First-principles data

A 2D form of niobium ditelluride was studied in revPBE, where its near-Fermi-level density of states (DOS, window half-width ≈ 0.2 eV) equals 0.753 states/eV per atom. Within DFT (PBE), a 2D form of WSeTe (both in-plane lattice constants changed by +1%) is found to have a mean nearest-neighbour (NN) spacing of 2.629 angstrom, a thickness excluding van der Waals radii of 3.479 angstrom, a minimum first-shell coordination distance d_min of W of 2.573 angstrom and a distance from tungsten to the furthest atom in its first coordination sphere of 2.741 angstrom. Within DFT (PBEsol), VMoN2 (vanadium molybdenum nitride) (P-3m1) (remark: doubtful: it includes the strain energy of another functional's geometry) is found to have a ΔEf of -0.92 eV atom⁻¹. Within WC, Mg3B2O6 (Pnnm) (+0.75% (010) biaxial strain) is found to have a calculated direct gap Eg,dir of 5.575 eV. Ba6ZnV2O12 (barium zinc vanadium oxide) (C2/m) was studied in PBE+U, where its highest spin moment of any atom equals 0.000 Bohr magnetons. Ga3AlP2As2 (Amm2) (-1.2% uniaxial strain along [010]) was studied in PET-OMat-S+D3(BJ) (machine-learned potential), where its E(ε) − E(0) equals 1.087 meV per atom and its applied uniaxial stress (σ > 0 for tension) equals -1.405 GPa. Zr3C2 (P63/mmc) was studied in WC, where its near-Fermi-level density of states (DOS, window half-width ≈ 0.2 eV) equals 0.216 states/eV per atom. barium antimonate (P-31m) (-1.2% (0001) biaxial strain) was studied in DFT (PBE) (remark: without LO-TO splitting), where its maximum zone-center phonon frequency (no LO-TO splitting) equals 626 cm^-1. ScYTa2O8 (scandium yttrium tantalum oxide) (C2) was studied in SevenNet-l3i5 (machine-learned potential), where its K0 equals 150 GPa. Within PET-MAD-S 1.6 (machine-learned potential), Al2NP (P3m1) (+2.4% biaxial strain in the (10-10) plane, other dimensions held) is found to have a lowest zone-centre optic mode frequency (negative when imaginary) of 171.8 cm^-1. Within PBE+D3(BJ), tetragonal copper(I) iodide is found to have a calculated Eg of 1.49 eV. Measurements on CuI (zincblende, F-43m) find a band gap of 3.1 eV. intermetallic MnFe2Ni9 (Cmmm) was studied in DFT (PBE), where its total magnetic moment per atom equals 1.21 μB/atom.